{"formula": "amorphous SiO2 with 4.1 OH/nm²", "case": "trichloro(cyclopentadienyl)hafnium adsorbed on a full inhibitor layer of (dimethylamino)trimethylsilane (bound by SiMe3(NMe2) + H* → SiC3H9* + C2H7N; 2.8 per nm²), less one molecule per cell,, 1.45 nm² supercell", "xc": "transition-state theory on HSE06-D3(BJ)//r2SCAN+rVV10", "remark": "not checked against measurements; one patch of a glass that a learned potential made; the slab has a lower form; with estimated vibrations", "Arrhenius activation energy for molecular desorption (250 °C) [eV]": 0.76, "log10 of the rate coefficient for molecular desorption in s⁻¹ at 150 °C": 8.7, "log10 of the rate coefficient for molecular desorption in s⁻¹ at 250 °C": 10.4, "log10 of the rate coefficient for molecular desorption in s⁻¹ at 350 °C": 11.6}